Simulation summary

The band of the O-H stretch of weakly hydrogen-bonded OH2 bonded to Y (one mode per cell) at the reacting site after the step Y-O-H* + HfCl4 → Y-O-HfCl3* + HCl (earlier: YCp3 binds at O-H and loses Cp as CpH, then H2O replaces the grafted group's Cp with OH, releasing CpH (twice)) on (101) surface of α-cristobalite SiO<sub>2</sub> with 4.9 Q³ silanols/nm² (lateral cell size 1.6 nm²) was studied in rev-vdW-DF2 (remark: not checked against measurements; one OH had gained or lost an atom beforehand, which the equation doesn't show; the product may have lower forms), where its IR intensity per cell with the field normal to the surface equals 31 km/mol.
The band of the Ga-O stretch of O bonded to Ga, In and Zn (mixed with the Zn-O stretch of O bonded to two Ga and two Zn; one mode per cell) at the reacting site after the step O-H* + ZnEt2 → O-ZnEt* + C2H6 on InGaZnO<sub>4</sub> (amorphous, surface OH: 6.9 nm⁻²) (lateral cell size 1.2 nm²) was studied in DFT-PBEsol (remark: not checked against measurements; one small patch, and a learned potential made the glass; the product may have lower forms; less sure, as it couples to atoms that were held; rough, from few k-points), where its in-plane IR intensity per cell (x + y) equals 490 km/mol.
Within DFT-PBEsol, the band of the C-N stretch of N bonded to C and Mo (mixed with the symmetric Mo-N stretch of N bonded to C and Mo; the highest in wavenumber of 3 such; one mode per cell) at the reacting site after the step Si-H* + Mo(NtBu)2(NMe2)2 → Si-Mo(NtBu)2(NMe2)* + HNMe2 on H-saturated Si(100)-2×1 (two H per dimer, one on each Si) (lateral cell size 1.2 nm²) (remark: not checked against measurements; the product may have lower forms; rough, from few k-points) is found to have an in-plane IR intensity per cell (x + y) of 100 km/mol.
The band of the bend of NH bonded to three Hf (mixed with the twist of NH2 bonded to two Hf; bend of OH bonded to three Hf; the lower in wavenumber of 2 such; 2 modes per cell) at the reacting site after the step N-H* + HfCl4 → N-HfCl3* + HCl on monoclinic HfO<sub>2</sub>(001) after amination, bearing bridging NH<sub>2</sub> at 3.8 nm⁻² and bridging OH at 3.8 nm⁻² (lateral cell size 1.1 nm²) was studied in DFT-PBEsol (remark: not checked against measurements; the product may have lower forms; rough, from few k-points), where its in-plane IR intensity per cell (x + y) equals 490 km/mol.
The band of the rock of CH3 bonded to N (mixed with the antisymmetric N-C stretch of CH3 bonded to N; the lower in wavenumber of 2 such; 10 modes per cell) at the reacting site after the step N-H* + Hf(NMe2)4 → N-Hf(NMe2)3* + HNMe2 on β-Si<sub>3</sub>N<sub>4</sub>(0001) surface terminated with 6.0 NH<sub>2</sub> and 6.0 NH per nm² (lateral cell size 1.5 nm²) was studied in DFT-PBEsol (remark: not checked against measurements; the product may have lower forms), where its IR intensity per cell with the field normal to the surface equals 6.4 km/mol.
Within rev-vdW-DF2, the band of the antisymmetric Ti-N stretch of N bonded to two C, Ru and Ti (mixed with the skeletal bend at N bonded to two C, Ru and Ti; one mode per cell) at the reacting site after the step Ti(NMe2)4 → Ti(NMe2)3* + NMe2* on uncovered (0001) face of ruthenium (lateral cell size 1.0 nm²) (remark: not checked against measurements; the product may have lower forms) is found to have an IR intensity per cell with the field normal to the surface of 0.2 km/mol.